First-principles data

Q: What does r2SCAN meta-GGA give for Ge3C2 [#44]?
A: The a-axis length is 3.360 Å, the b-axis lattice constant is 17.06 Å, the c lattice constant is 4.783 Å, the density is 5.862 g/cm^3, the mean nearest-neighbour distance is 2.033 Å and the shortest interatomic distance is 1.988 Å.

Task: estimate the r2SCAN meta-GGA result for W_Ti in baddeleyite titania (1 in 8).
Answer: a-axis length 4.830 Å, b-axis lattice constant 4.888 Å, c lattice constant 5.046 Å, avg. dopant–NN distance (7 neighbors) 2.027 Å and ΔV_atom/V_atom 0.910 %

Q: What does r2SCAN meta-GGA give for Mo3Ir [Pm-3n]?
A: The a-axis length is 4.974 Å, the density is 12.96 g/cm^3, the mean nearest-neighbour distance is 2.560 Å and the mean bond length at the Ir site for 12-fold coordination is 2.780 Å.
When Mo3Ir (Pm-3n) is measured, a = 4.972 Å (Cr3Si type).

Q: What does r2SCAN meta-GGA give for Ta_Se in CuSeO4 (copper(II) selenate) [#15] (1 in 6)?
A: The a-axis length is 7.887 Å, the b-axis lattice constant is 5.854 Å, the c lattice constant is 7.684 Å, the avg. dopant–NN distance (4 neighbors) is 1.851 Å and the ΔV_atom/V_atom is 2.873 %.